Calculated properties

Task: estimate the r2SCAN result for an O atom (bonded to 1 In, 1 Ga and 1 Zn; 3.41 Å from the defect) at interstitial H (charge -1; as H on metal; nearest metals In at 1.9 Å, Ga at 2.0 Å, Zn at 2.6 Å, Ga at 3.1 Å and Zn at 3.4 Å) in am-InGaZnO4 (remark: not checked against measurements; a learned potential made the glass; usually not the lowest form at this charge; without the cell's charged background, about 0.2 eV higher per unit of positive charge; with the core hole its sign may differ).
Answer: initial-state O 1s binding-energy shift (relative to its element's mean in the defect-free film) -0.38 eV and initial-state O 1s binding-energy shift (relative to the same atom without the defect) -0.10 eV